## ordered W0.5Mo0.5O3 (P2_1, No. 4)
PBEsol results
smallest first-neighbour distance of tungsten: 1.769 Å
longest W bond length in the first coordination shell: 2.138 Å